glassy InGaZnO4, O atom (bonded to 2 In, 1 Ga and 1 Zn at 1.89 to 2.29 Å), pristine, quenched model 7 by r2SCAN (remark: such values missed their lab check; a learned potential made the glass) → C_Q(¹⁷O) 2.90 MHz, asymmetry parameter of the nuclear quadrupole interaction 0.79